1. InNaGe(001) slab in P4/nmm: r²SCAN surface energy 0.25 J/m2
2. Ir3BSb in P21/m: r²SCAN+rVV10 atomic volume 15.3 Å³ per atom
3. MgAl3O in P3m1: r²SCAN magnetization M 0.00 μB per atom
4. Zr3MoN6 in Pmn21: r²SCAN ρ 6.99 g cm⁻³, energy relative to the most stable decomposition products 164 meV atom⁻¹, cohesive energy E$_c$ 6.38 eV/atom, density of states at the Fermi energy 0.08 per eV per atom